DFT results

transition-state theory on rev-vdW-DF2//r2SCAN+rVV10 predicts that the reaction C3H7O* + H2O → iPrOH + OH* at a full inhibitor layer of isopropanol (bound by iPrOH → C3H7O* + ½ H2; 3.4 per nm²) on bare Cu(111) (1.48 nm² cell, gas at 10 Pa) (remark: r2SCAN+rVV10 missed its lab check on layers' densities and losses) has an Arrhenius activation energy at 250 °C, relative to the adsorbed state of 0.05 eV, a log10 of the rate constant from the adsorbed state in s⁻¹ at 250 °C of 10.6, a log10 of the rate constant of the reverse reaction in s⁻¹ at 250 °C of 12.4, an Arrhenius activation energy for desorption of the gaseous product at 250 °C of 0.65 eV, a log10 of the first-order rate constant for desorption of the gaseous product in s⁻¹ at 250 °C of 11.3 and a log10 of the probability of reaction per gas-surface collision at 250 °C of -2.8.
transition-state theory on optB88-vdW//r2SCAN+rVV10 gives the reaction Cu(hfac)2 → C10HCuF12O4* + H* (by C-H scission; Cu(hfac)2 = bis(hexafluoroacetylacetonato)copper) at a full inhibitor layer of (dimethylamino)trimethylsilane (bound by SiMe3(NMe2) → SiC5H14N* + ½ H2; 1.9 per nm²) on clean Ru(0001) (1.57 nm² cell, gas at 10 Pa) (remark: not checked against measurements; an unconfirmed saddle; the adsorbed precursor is ionized, so this holds only at about one per cell; the inhibitors move aside, over an unknown barrier; with estimated vibrations) an Arrhenius activation energy at 250 °C, relative to the adsorbed state of 0.77 eV and a log10 of the rate constant from the adsorbed state in s⁻¹ at 250 °C of 3.1.
transition-state theory on optB88-vdW//r2SCAN+rVV10 predicts that the reaction N-H* + HfCl4 → N-HfCl3* + HCl at a full inhibitor layer of phenol (bound by phenol → C6H5O* + H*; 1.7 per nm²) on a-Si₃N₄ with an areal density of 4.3 per nm² for NH₂ and 4.3 per nm² for NH (1.16 nm² cell, gas at 10 Pa) (remark: not checked against measurements; its edge-sharing tetrahedra may be unusually reactive; one patch of a glass that a learned potential made; the slab has a lower form; with estimated vibrations) has an Arrhenius activation energy at 250 °C, relative to the adsorbed state of 0.59 eV, a log10 of the rate constant from the adsorbed state in s⁻¹ at 250 °C of 7.5, a log10 of the rate constant of the reverse reaction in s⁻¹ at 250 °C of 6.1, an Arrhenius activation energy for desorption of the gaseous product at 250 °C of 1.04 eV, a log10 of the first-order rate constant for desorption of the gaseous product in s⁻¹ at 250 °C of 5.8 and a log10 of the probability of reaction per gas-surface collision at 250 °C of 0.0.
transition-state theory on rev-vdW-DF2//r2SCAN+rVV10 gives the reaction O-H* + Ta(NtBu)(NMe2)3 → O-Ta(NtBu)(NMe2)2* + HNMe2 (Ta(NtBu)(NMe2)3 = (tert-butylimido)tris(dimethylamido)tantalum) at a full inhibitor layer of (dimethylamino)trimethylsilane (bound by SiMe3(NMe2) + H* → SiC3H9* + C2H7N; 2.8 per nm²) on a-SiO₂ slab with 4.1 surface OH per nm² (1.45 nm² cell, gas at 10 Pa) (remark: not checked against measurements; from a constrained structure, not a true saddle; one patch of a glass that a learned potential made; the slab has a lower form; with estimated vibrations) an Arrhenius activation energy at 250 °C, relative to the adsorbed state of 2.23 eV, a log10 of the rate constant from the adsorbed state in s⁻¹ at 250 °C of -9.7, a log10 of the rate constant of the reverse reaction in s⁻¹ at 250 °C of 6.7 and a log10 of the probability of reaction per gas-surface collision at 250 °C of -24.9.
transition-state theory on optB88-vdW//r2SCAN+rVV10 gives the reaction Ru(EtCp)2 → C14H17Ru* + H* (by C-H scission, on the surface's metal atoms; Ru(EtCp)2 = bis(ethylcyclopentadienyl)ruthenium) at a full inhibitor layer of aniline (bound by aniline → C6H6N* + ½ H2; 3.5 per nm²) on W(110) with a (2×1) overlayer of 0.5 ML O in threefold hollow sites (1.70 nm² cell, gas at 10 Pa) (remark: not checked against measurements; an unconfirmed saddle; the inhibitors move aside, over an unknown barrier; with estimated vibrations) an Arrhenius activation energy at 250 °C, relative to the adsorbed state of 2.36 eV, a log10 of the rate constant from the adsorbed state in s⁻¹ at 250 °C of -9.3, a log10 of the rate constant of the reverse reaction in s⁻¹ at 250 °C of 10.9 and a log10 of the probability of reaction per gas-surface collision at 250 °C of -22.3.
transition-state theory on ωB97M-V//r2SCAN+rVV10 predicts that the reaction O-H* + LaCp3 → O-La(C5H5)2* + CpH (LaCp3 = tris(cyclopentadienyl)lanthanum) at a full inhibitor layer of (dimethylamino)trimethylsilane (bound by SiMe3(NMe2) + H* → SiC3H9* + C2H7N; 2.5 per nm²), less one molecule per cell, on amorphous HfO2 with 6.7 OH per nm² (1.19 nm² cell, gas at 10 Pa) (remark: not checked against measurements; one patch of a glass that a learned potential made; with estimated vibrations) has an Arrhenius activation energy at 250 °C, relative to the adsorbed state of 1.24 eV, a log10 of the rate constant from the adsorbed state in s⁻¹ at 250 °C of 1.1, a log10 of the rate constant of the reverse reaction in s⁻¹ at 250 °C of 7.2 and a log10 of the probability of reaction per gas-surface collision at 250 °C of -4.3.
transition-state theory on rev-vdW-DF2//r2SCAN+rVV10 predicts that the reaction [C11H19O2]* + Ru(EtCp)2 → EtCp* + [C11H19O2]Ru(EtCp)* (Ru(EtCp)2 = bis(ethylcyclopentadienyl)ruthenium) at a full inhibitor layer of 2,2,6,6-tetramethyl-3,5-heptanedione (enol) (bound by Hthd → C11H19O2* + ½ H2; 1.7 per nm²) on bare TiN(100) (1.78 nm² cell, gas at 10 Pa) (remark: not checked against measurements; from a constrained structure, not a true saddle; its electronic state is in doubt; with estimated vibrations) has an Arrhenius activation energy at 250 °C, relative to the adsorbed state of 6.37 eV, a log10 of the rate constant from the adsorbed state in s⁻¹ at 250 °C of -47.9 and a log10 of the probability of reaction per gas-surface collision at 250 °C of -61.2.
transition-state theory on optB88-vdW//r2SCAN+rVV10 gives the reaction Mo(cht)(CO)3 → Mo(cht)(CO)2* + CO (Mo(cht)(CO)3 = tricarbonyl(cycloheptatriene)molybdenum) on amorphous WO3 with 4.1 OH per nm² (a model of tungsten's native oxide) (1.46 nm² cell, gas at 10 Pa) (remark: r2SCAN+rVV10 missed its lab check on sticking probabilities; a structure isn't fully relaxed; one patch of a glass that a learned potential made; the path was followed in a higher electronic state) an Arrhenius activation energy at 250 °C, relative to the adsorbed state of 1.64 eV, a log10 of the rate constant from the adsorbed state in s⁻¹ at 250 °C of -2.2, a log10 of the rate constant of the reverse reaction in s⁻¹ at 250 °C of 9.1 and a log10 of the probability of reaction per gas-surface collision at 250 °C of -11.4.
transition-state theory on rev-vdW-DF2//r2SCAN+rVV10 predicts that the reaction Ru(tmm)(CO)3 → C7H5O3Ru* + H* (by C-H scission; Ru(tmm)(CO)3 = tricarbonyl(trimethylenemethane)ruthenium) at a full inhibitor layer of butanal (bound by butanal → C4H7O* + ½ H2; 5.4 per nm²) on clean Pt(111) (1.67 nm² cell, gas at 10 Pa) (remark: not checked against measurements; a higher saddle may lie on the way; an unconfirmed saddle; the inhibitors move aside, over an unknown barrier; the reference layer relaxed to a lower form; with estimated vibrations) has an Arrhenius activation energy at 250 °C, relative to the adsorbed state of 3.35 eV, a log10 of the rate constant from the adsorbed state in s⁻¹ at 250 °C of -20.5, a log10 of the rate constant of the reverse reaction in s⁻¹ at 250 °C of 5.9 and a log10 of the probability of reaction per gas-surface collision at 250 °C of -35.9.
transition-state theory on optB88-vdW//r2SCAN+rVV10 gives the reaction Ru(C6H6)(chd·H)* + H2 → RuH(C6H6)* + chd·H2 on a-TiO₂ at 4.1 OH nm⁻² with surface-bound O-Ru(C₆H₆)(chd·H)* from the Ru(C₆H₆)(chd) + O-H* step that moves H onto chd (1.46 nm² cell, gas at 10 Pa) (remark: not checked against measurements; a lower path may exist; one patch of a glass that a learned potential made) an Arrhenius activation energy at 250 °C, relative to the adsorbed state of 1.07 eV, a log10 of the rate constant from the adsorbed state in s⁻¹ at 250 °C of 2.7, a log10 of the rate constant of the reverse reaction in s⁻¹ at 250 °C of 9.2 and a log10 of the probability of reaction per gas-surface collision at 250 °C of -9.9.
transition-state theory on HSE06-D3(BJ)//r2SCAN+rVV10 predicts that the reaction O-H* + Ru(EtCp)2 → O-Ru(EtCp)* + EtCpH (Ru(EtCp)2 = bis(ethylcyclopentadienyl)ruthenium) at a full inhibitor layer of pyridine (bound by pyridine → C5H4N* + H*; 2.0 per nm²), less one molecule per cell, on amorphous MoO₃ slab with a surface OH density of 4.1 per nm², modeling the native oxide on molybdenum (1.46 nm² cell, gas at 10 Pa) (remark: not checked against measurements; a structure isn't fully relaxed; from a constrained structure, not a true saddle; one patch of a glass that a learned potential made; with estimated vibrations) has an Arrhenius activation energy at 250 °C, relative to the adsorbed state of 1.30 eV, a log10 of the rate constant from the adsorbed state in s⁻¹ at 250 °C of 0.7 and a log10 of the probability of reaction per gas-surface collision at 250 °C of -13.5.